Simulation summary

| compound | space group | system | functional | result |
|---|---|---|---|---|
| monoclinic Cd1 Mg3 S6 Zn2 | Cm, no. 8 | - | r2SCAN meta-GGA | average volume per atom 22.0 A^3/atom |
| monoclinic Hg1 Se1 Te4 Zn4 | Cm, no. 8 | at 1.5 GPa | r2SCAN meta-GGA | conduction-band effective mass 0.10 m_e |
| trigonal B1 Ga2 In3 P6 | P3m1, no. 156 | - | r2SCAN meta-GGA | D$_{calc}$ 4.371 g/cm³; avg. NN distance r$_{NN}$ 2.326 angstrom; lattice parameter a 3.921 angstrom; c 19.42 angstrom; mean first-shell distance at the P site 2.405 angstrom |
| HfPdSb | P-62m | +1% biaxial strain in the (0001) plane | DFT (PBEsol) | D(E) averaged from about 0.2 eV below to about 0.2 eV above E$_{F}$ 0.742 states/eV per atom; energy relative to the unstrained structure 1.551 meV/atom; mean in-plane stress (negative in compression) 1.433 GPa |